Computed values

compound, space group, theory, interband ε2 (0.5 eV), interband ε2 (0.75 eV), interband ε2 (1 eV), interband ε2 (1.25 eV), interband ε2 (1.5 eV), interband ε2 (2 eV)
tetragonal La2Pt4SnSb3, "P-4m2, #115", r2SCAN meta-GGA, 45, 30, 22, 16, 15, 18